Q: What does DFT-r2SCAN give for Nb4Ga2C (space group No. 227)?
A: The formation energy from the elements is -0.49 eV atom⁻¹.